Calculated properties

(110) monoclinic PdAu<sub>2</sub>Sn<sub>4</sub> surface (C2/m, monoclinic), 11.7 Å slab; GGA-PBEsol (remark: doubtful: this method may have relaxed the cell to another structure than the given one); DOS near E<sub>F</sub> (about ±0.2 eV) 0.438 states/eV per atom
(001) orthorhombic CrRu<sub>3</sub> surface (Pmmn, orthorhombic), 4.6 Å slab; MACE-MPA-0 (machine-learned potential); surface energy σ 2.36 J/m²
trigonal Co<sub>2</sub>Ni<sub>7</sub> (P-31m, trigonal); GGA-PBEsol; C13 125.7 GPa; C33 451.8 GPa; C44 103.1 GPa; largest atomic spin magnetic moment 1.721 Bohr magnetons; Poisson's ratio (Voigt–Reuss–Hill average) 0.284; polycrystalline P-wave velocity 6.448 km/s
YbNi2P2 (I4/mmm), (100) surface, 9.6 Å film; HSE06; computed VBM–CBM gap 0.00 eV